Simulation summary

## ZrHfN$_2$ in P-6m2, No. 187, titanium substituting for hafnium, 1-in-9 replacement
DFT-r2SCAN results
density of states within about 0.4 eV of the Fermi level: 0.261 states/eV per atom

## NbHf$_4$C$_5$ in C2/m, No. 12, zirconium substituting for hafnium (site 1 of 2), 1-in-12 replacement
r²SCAN+SOC results
density of states within about 0.4 eV of the Fermi level: 0.199 states/eV per atom

## Ni$_3$Fe$_5$B$_4$ in Amm2, No. 38, neutral iron-on-nickel antisite (next to 4 B, 5 Fe and 6 Ni), 36 atoms/cell
DFT-r2SCAN results
density of states within about 0.4 eV of the Fermi level: 0.530 states/eV per atom
spin polarisation near the Fermi level: -51.05 %
net spin moment of the cell: 40.16 μB
largest spin moment on one atom: 2.646 μB

## GaTi$_5$Si$_2$ in I4/mcm, No. 140
DFT (LDA) results
density of states within about 0.4 eV of the Fermi level: 1.127 states/eV per atom

## Pt$_2$Co$_4$TaTi in Pmm2, No. 25, neutral cobalt-on-platinum antisite (next to 6 Co, 2 Pt and 4 Ta), 32 atoms/cell
DFT-PBEsol results
density of states within about 0.4 eV of the Fermi level: 0.851 states/eV per atom
spin polarisation near the Fermi level: -41.41 %
net spin moment of the cell: 10.65 μB
largest spin moment on one atom: 1.106 μB

## BiIrO$_4$ in P-1, No. 2, neutral bismuth vacancy, 36 atoms/cell
DFT-HSE06 results
density of states within about 0.4 eV of the Fermi level: 0.384 states/eV per atom

## NiPt$_3$Co$_2$ in P4/mmm, No. 123, gold substituting for nickel, x_Au = 12.5%
DFT-PBEsol results
density of states within about 0.4 eV of the Fermi level: 1.201 states/eV per atom
spin polarisation near the Fermi level: -45.52 %
net spin moment of the cell: 44.46 μB
largest spin moment on one atom: 1.958 μB

## AlNi$_3$Co$_3$Nb in Amm2, No. 38, neutral nickel-on-aluminum antisite, 32 atoms/cell
DFT-r2SCAN results
density of states within about 0.4 eV of the Fermi level: 0.765 states/eV per atom
spin polarisation near the Fermi level: -45.72 %
net spin moment of the cell: 16.11 μB
largest spin moment on one atom: 1.414 μB

## Ti$_2$ZrN in Cmmm, No. 65, neutral titanium vacancy, 36 atoms/cell
DFT-HSE06 results
density of states within about 0.4 eV of the Fermi level: 0.483 states/eV per atom

## Ag9Zn2Al in P4/mmm
r²SCAN+D3(BJ)-ATM results
density of states within about 0.4 eV of the Fermi level: 0.273 states/eV per atom

## La$_2$MgN$_2$ in I4/mmm, No. 139
DFT-PBEsol results
density of states within about 0.4 eV of the Fermi level: 0.375 states/eV per atom

## Co$_2$Nb in Fd-3m, No. 227, sodium substituting for niobium, 1-in-8 replacement
DFT-r2SCAN results
density of states within about 0.4 eV of the Fermi level: 1.057 states/eV per atom
spin polarisation near the Fermi level: -14.04 %
largest spin moment on one atom: 1.701 μB

## Sn$_3$Pd$_{12}$Nb in P4/mmm, No. 123
DFT-PBEsol results
density of states within about 0.4 eV of the Fermi level: 0.368 states/eV per atom

## Nb$_6$Si$_5$ in C2/c, No. 15
OFR2 results
density of states within about 0.4 eV of the Fermi level: 0.533 states/eV per atom

## Al$_5$PdY$_3$ in P31m, No. 157, neutral yttrium-on-aluminum antisite (9-fold site), 27 atoms/cell
DFT-HSE06 results
density of states within about 0.4 eV of the Fermi level: 0.338 states/eV per atom

## W3Mo4 in I4/mmm, neutral Mo vacancy (site 2 of 2), 35-atom cell
DFT-PBEsol results
density of states within about 0.4 eV of the Fermi level: 0.574 states/eV per atom

## L12 Rh$_3$Nb, platinum substituting for rhodium, x_Pt = 8.33%
DFT-PBEsol results
density of states within about 0.4 eV of the Fermi level: 0.598 states/eV per atom

## In$_3$CuIr$_2$Mg$_3$ in P-62m, No. 189
AM05 results
density of states within about 0.4 eV of the Fermi level: 0.410 states/eV per atom

## CuSrSi$_3$ in I4mm, No. 107, neutral silicon vacancy (4-fold site), 25 atoms/cell
DFT-r2SCAN results
density of states within about 0.4 eV of the Fermi level: 0.262 states/eV per atom

## HfZr5P6 in C2/m, W substituting for Zr (site 3 of 3), 1 in 15
AM05 results
density of states within about 0.4 eV of the Fermi level: 0.518 states/eV per atom

## Cu3AsS4 in P-43m, Mn substituting for Cu, 1 in 12
DFT-PBEsol results
density of states within about 0.4 eV of the Fermi level: 0.390 states/eV per atom
spin polarisation near the Fermi level: 15.85 %
net spin moment of the cell: 2.416 μB
largest spin moment on one atom: 2.358 μB

## LaZr2Ir2 in I4/mmm
DFT-r2SCAN results
density of states within about 0.4 eV of the Fermi level: 0.732 states/eV per atom

## Pd$_2$Ge in P31m, No. 157
HSEsol results
density of states within about 0.4 eV of the Fermi level: 0.173 states/eV per atom

## PtCoIr in I4mm, No. 107, manganese substituting for iridium, 1-in-18 replacement
r²SCAN+rVV10 results
density of states within about 0.4 eV of the Fermi level: 0.977 states/eV per atom
spin polarisation near the Fermi level: 1.45 %
largest spin moment on one atom: 3.790 μB

## Pd$_3$Y$_4$Ge in Pmm2, No. 25, neutral yttrium vacancy (next to 1 Ge and 6 Pd), 32 atoms/cell
MVS results
density of states within about 0.4 eV of the Fermi level: 0.545 states/eV per atom

## Cu$_2$Ag$_3$La$_2$ in C2/m, No. 12, neutral interstitial nitrogen, 28 atoms/cell
vdW-DF-C09 results
density of states within about 0.4 eV of the Fermi level: 0.564 states/eV per atom

## In$_5$Ti$_2$Zr in I4/mmm, No. 139, neutral indium vacancy (next to 6 In, 4 Ti and 2 Zr), 32 atoms/cell
r²SCAN+SOC results
density of states within about 0.4 eV of the Fermi level: 0.606 states/eV per atom

## Zn$_3$AuRhIrZr$_3$ in P3, No. 143, cadmium substituting for zinc, 1-in-9 replacement
DFT-HSE06 results
density of states within about 0.4 eV of the Fermi level: 0.490 states/eV per atom

## Ga$_4$InAu$_3$Ba$_2$ in P-4m2, No. 115, neutral barium vacancy, 30 atoms/cell
r²SCAN+SOC results
density of states within about 0.4 eV of the Fermi level: 0.482 states/eV per atom

## WLiF$_6$ in Fm-3m, No. 225, calcium substituting for lithium, 1-in-4 replacement
DFT-PBEsol results
remark: doubtful: the average over energy may be far from the value at the Fermi level itself, and can even change the other way
density of states within about 0.4 eV of the Fermi level: 0.999 states/eV per atom

## InTi$_2$ScC in P4/mmm, No. 123, neutral indium vacancy, 30 atoms/cell
DFT-HSE06 results
density of states within about 0.4 eV of the Fermi level: 0.581 states/eV per atom

## TaAlSe$_4$ in P2/m, No. 10
OFR2 results
density of states within about 0.4 eV of the Fermi level: 0.206 states/eV per atom